| compound | symmetry | theory | result |
|---|---|---|---|
| Ni3Au2AgPb2 | Amm2, #38 | r²SCAN | mass per unit volume 12.34 g/cm3; nearest-neighbor distance averaged over all atoms 2.558 Å; lattice parameter along the a axis 4.020 Å; lattice parameter b 6.819 Å; c lattice constant 10.72 Å; mean bond length between the Pb site and its 12 nearest neighbours 3.130 Å |
| RbZnBi | P4/nmm, #129 | r²SCAN | mass per unit volume 6.008 g/cm3; nearest-neighbor distance averaged over all atoms 3.138 Å; lattice parameter along the a axis 4.838 Å; c lattice constant 8.497 Å; mean bond length between the Rb site and its 9 nearest neighbours 3.732 Å |